When SrCaRhGa (R3m) is calculated with r²SCAN, the mean atomic volume is 30.7 Å³ per atom.